First-principles data

| formula | space group | theory | magnitude of the largest Ag magnetic moment within atomic spheres [Bohr magnetons] | magnitude of the largest F magnetic moment within atomic spheres [Bohr magnetons] |
|---|---|---|---|---|
| Ag3HfF9 (silver hafnium fluoride) | #9 | hybrid DFT (HSE06) | 0.59 | 0.23 |